Hg2TeSe (space group Pmn21) by r2SCAN+D3(BJ) → formation energy from the elements -0.17 eV atom⁻¹
Sn2In2STe4 (space group P-3m1) by r2SCAN+rVV10 → formation energy from the elements -0.37 eV atom⁻¹
titanium nitride (TiN) (space group No. 187) by DFT-r2SCAN → formation energy from the elements -1.61 eV atom⁻¹; vs observed: TiN (rock-salt, Fm-3m): formation enthalpy = -1.722 eV/atom (298 K)
Ti3NbMoGa3 (space group P4mm) by DFT-PBEsol → formation energy from the elements -0.25 eV atom⁻¹
intermetallic GaRh3 (space group No. 139) by DFT-PBEsol → formation energy from the elements -0.33 eV atom⁻¹
zirconium lead oxide (Zr3PbO8) (space group No. 121) by DFT-r2SCAN → formation energy from the elements -3.01 eV atom⁻¹
Ca4BiTe2Br (space group I4/mmm) by rVV10 → formation energy from the elements -1.54 eV atom⁻¹
Li3AlGa2O6 (space group P-31m) by DFT-r2SCAN → formation energy from the elements -2.41 eV atom⁻¹
intermetallic NbRh7 (space group No. 225) by BLYP → formation energy from the elements -0.24 eV atom⁻¹
ZrVAl2 (space group I4/mmm) by DFT-HSE06 → formation energy from the elements -0.36 eV atom⁻¹
ordered Sn0.125Ge0.625Si0.25 (space group No. 156) by DFT-r2SCAN → formation energy from the elements 0.06 eV atom⁻¹
ZrPtRuZn (space group F-43m) by optB88-vdW (remark: doubtful: it includes the strain energy of another functional's geometry) → formation energy from the elements -0.65 eV atom⁻¹